formula  method  remark  result
gas-phase reaction Ti(C5Me5)(OMe)3 + H2O → Ti(C5Me5)(OH)(OMe)2 + MeOH  ωB97M-V//PBE0-D3(BJ)  not checked against measurements  heat of reaction at 298 K (ΔH, negative if exothermic) 8.9 kJ mol⁻¹; Gibbs free energy of reaction at 298 K and 1 bar 4 kJ mol⁻¹; Gibbs free energy of reaction at 500 K and 1 bar -1 kJ mol⁻¹; Gibbs free energy of reaction at 700 K and 1 bar -6 kJ mol⁻¹
homogeneous gas-phase silylation step TiCl<sub>4</sub> + SiH<sub>2</sub>Cl<sub>2</sub> → Ti(SiHCl<sub>2</sub>)Cl<sub>3</sub> + HCl  r2SCAN-D4//ωB97X-D3(BJ)  not checked against measurements  heat of reaction ΔH at 298 K 171.1 kJ mol⁻¹